CrV3Se6 (R3) was studied in r2SCAN, where its density of states at the Fermi level equals 0.69 per eV per atom. Within r2SCAN, Ca2CuTeO6 (P21/c) (remark: elastically unstable) is found to have an elastic stiffness constant C46 of -7.8 GPa. ordered BeSe₀.₅S₀.₅ (P4̄m2) was studied in r2SCAN, where its average Bader volume of Be equals 2.1 Å³, its average Bader volume of Se equals 30.7 Å³ and its average Bader volume of S equals 28.1 Å³. RbK₂DyV₂O₈ (P3̄m1) was studied in r2SCAN shifted to the HSE06 gap, where its long-wavelength refractive index equals 1.82, its electronic part of the relative permittivity (εel) equals 3.33, its RI at 589 nm equals 1.86, its long-wavelength birefringence equals 0.065, its double refraction for 589 nm light equals 0.069 and its Abbe number Vd equals 30. Within r2SCAN, indium iridium oxide (In₂IrO₆) (P4₂/mnm) is found to have a hole eff. mass (ab plane) of 4.6 m_e and a m*h,∥c of 1.5 m_e. FeF3 (C2/m) was studied in r2SCAN+U+rVV10, where its hole mass along an axis tilted 9° from [101] equals 4.0 m_e and its mh* along b equals 18 m_e. Within r2SCAN, LaNi₂Al intermetallic (Pmma) is found to have a volume per atom of 18 A^3/atom. Within r2SCAN, copper selenide (Cu₉Se₈) (P1) is found to have a copper 3d density of states at the Fermi energy per eV per copper atom of 0.52 and a selenium 4p density of states at the Fermi energy per eV per selenium atom of 0.93.